Calculated properties

Hf5Sb3Zn (P63/mcm, hexagonal), (11-20) slab by r²SCAN => work function 3.76 eV
AlNbNi (Imma, orthorhombic), (031) slab by r²SCAN => work function 4.11 eV
TiV5 (P-1, triclinic), (120) slab by r²SCAN => work function 4.22 eV
B2Co5Si (I4/mcm, tetragonal), (310) slab by r²SCAN => work function 4.76 eV
ZnZr6N3 (P21/m), (20-1) surface by r²SCAN => work function 3.96 eV
Sr2AuIn5 (Cmcm), (112) surface by r²SCAN => work function 3.76 eV
LaMgNi4 (F-43m, cubic), (110) slab, spin-unpolarized by r2SCAN+rVV10 => work function 3.69 eV
MoRu2 (Cmcm, orthorhombic), (311) slab by r²SCAN => work function 4.72 eV
BeCoRe (Imma, orthorhombic), (013) slab by r²SCAN => work function 4.67 eV
As3W2 (C2/m, monoclinic), (100) slab by r²SCAN => work function 5.22 eV
In3Mg5 (Fmmm, orthorhombic), (110) slab by r²SCAN => work function 3.78 eV
ZrNb7 (R-3m), (01-12) surface by r²SCAN => work function 4.46 eV